Crystal & Symmetry & Theory & Result & experiment \\
\hline
Ca2Cu7Al3 & P2/m & r²SCAN & mass per unit volume 5.34 g cm⁻³; ΔE vs. competing phases 5 meV/atom; cohesive energy 3.77 eV/atom; N(E_F) 0.45 per eV per atom & - \\
Sr2MgAs2 & Ibam & r2SCAN+rVV10 & mass per unit volume 4.12 g cm⁻³; ΔE vs. competing phases 26 meV/atom; cohesive energy 3.62 eV/atom & - \\
Cs2V5O13 (cesium vanadium oxide) & I4mm & r2SCAN+U & mass per unit volume 3.38 g cm⁻³; ΔE vs. competing phases -2 meV/atom & density = 3.39 g/cm³ (tetragonal) \\
cristobalite-type boron arsenate & - & r²SCAN & mass per unit volume 3.63 g cm⁻³; ΔE vs. competing phases -50 meV/atom; cohesive energy 5.18 eV/atom & density = 3.64 g/cm³ (tetragonal, 298 K) \\